Calculated properties

* tetragonal Y2Hf3Te2 (I4/mmm, No. 139), compare: mixture: RPBE against the same mixture relaxed again ΔE_RPBE vs. competing-phase mixture 69 meV per atom
* ErRu3Si2 (Imma), compare: mixture: RPBE against the same mixture ΔE_RPBE vs. competing-phase mixture 82 meV per atom
* monoclinic Mg5Tc2N8 (Pm, No. 6), compare: mixture: RPBE against the same mixture relaxed again ΔE_RPBE vs. competing-phase mixture 20 meV per atom
* ThIr2 (Fd-3m), compare: mixture: RPBE against the same mixture relaxed again ΔE_RPBE vs. competing-phase mixture 7 meV per atom
* monoclinic Mo6NiZn3N2 (P21, No. 4), compare: mixture: RPBE against the same mixture relaxed again ΔE_RPBE vs. competing-phase mixture 8 meV per atom
* hexagonal Fe3GaTe2 (P63/mmc, No. 194), compare: mixture: RPBE against the same mixture relaxed again ΔE_RPBE vs. competing-phase mixture 30 meV per atom
* hexagonal Zr2MoAl3 (P63/mmc, No. 194), compare: mixture: RPBE against the same mixture relaxed again ΔE_RPBE vs. competing-phase mixture 41 meV per atom
* cubic HfFeSb (F-43m, No. 216), compare: mixture: RPBE against the same mixture relaxed again ΔE_RPBE vs. competing-phase mixture 7 meV per atom
* RaZn7Sc16O32 (P-43m), compare: mixture: RPBE against the same mixture relaxed again ΔE_RPBE vs. competing-phase mixture 44 meV per atom
* Zr2AlN MAX phase, compare: mixture: RPBE against the same mixture relaxed again ΔE_RPBE vs. competing-phase mixture 24 meV per atom